First-principles data

$\mathrm{Ag_{Ge}}$ in orthorhombic GeS was studied in r2SCAN+rVV10, against HSE06's band edges, where its acceptor ionization energy equals 0.09 eV, its distance of the deepest charge transition level from the closer band edge equals 0.15 eV, its defect emission peak energy equals 1.16 eV and its classical carrier capture barrier ΔE$_{b}$ equals 1.25 eV.
The (12-1) surface of Ga11WSe30 (space group P1) was studied in r2SCAN+rVV10 (remark: may be polar), where its E$_{surf}$ equals 0.29 J m-2.
Within r²SCAN, the calcium mercury zinc telluride Ca$_{2}$HgZnTe$_{4}$ (space group No. 121) is found to have an elastic shear modulus of 4 GPa and a tensile modulus of 13 GPa.
Nb$_{4}$Rh intermetallic (space group No. 166) was studied in r²SCAN, where its formation energy per atom equals -0.18 eV atom⁻¹.
the nickel oxide Ni$_{9}$O$_{10}$ (space group No. 2) was studied in the filling of voids (a learned potential's choice of filling), where its incorporated Li content x (atoms/f.u.) equals 1.
Within a search for surface states (r2SCAN), the dysprosium tin oxide Dy$_{2}$Sn$_{2}$O$_{7}$ (space group No. 227) (remark: 4f levels left out) is found to have a theoretical band gap narrowing due to unoccupied surface states of 0.66 eV, a theoretical in-gap extent of occupied surface states above the bulk VBM of 0.32 eV and a theoretical total extent of surface states into the band gap of 0.98 eV.
the yttrium thallium oxide Y$_{6}$Tl$_{3}$O$_{2}$ (space group No. 139) was studied in r2SCAN+rVV10, where its calculated density equals 7.38 g/cm3, its decomposition energy (negative if stable) equals 66 meV/atom, its cohesive energy equals 5.01 eV atom⁻¹ and its Fermi-level density of states equals 0.37 per eV per atom.
the mercury gallium oxide HgGa$_{2}$O$_{4}$ (space group No. 227) was studied in r²SCAN, where its theoretical bandgap equals 1.16 eV.
Within PBEsol, ordered W$_{0.875}$Mo$_{0.125}$ (space group No. 229) is found to have a bulk modulus B$_{0}$ of 319 GPa.
The (021) surface of HfZrN (space group Pmn21) was studied in r²SCAN, where its E$_{surf}$ equals 2.00 J m-2.
the strontium tantalum vanadium oxide Sr$_{24}$TaV$_{15}$O$_{64}$ (space group No. 160) was studied in r²SCAN, where its total magnetic moment per atom equals 0.00 Bohr magnetons per atom.
Ti8CN2 (space group C2/m) was studied in r²SCAN, where its bulk modulus B$_{0}$ equals 169 GPa.
The (0001) surface of GaGeTe (space group R-3m) was studied in r2SCAN+rVV10, where its E$_{surf}$ equals 0.13 J m-2.
the niobium indium carbide Nb$_{4}$InC$_{3}$ (space group No. 194) was studied in r²SCAN, where its elongation of the Wulff shape equals 1, its flatness of the crystal's equilibrium form equals 1.02, its weighted surface energy of the Wulff shape equals 2.12 J m-2, its formation energy E$_{f}$ of 5 nm NPs equals -0.397 eV atom⁻¹ and its Wulff shape sphericity Ψ equals 0.93.
Within r2SCAN+rVV10, the (10-11) surface of KLi6TaO6 (space group R-3m) is found to have an E$_{surf}$ of 0.82 J m-2.
Pd(NO$_{3}$)$_{2}$ (space group No. 14) was studied in r2SCAN+rVV10, where its elastic shear modulus equals 15 GPa and its tensile modulus equals 39 GPa.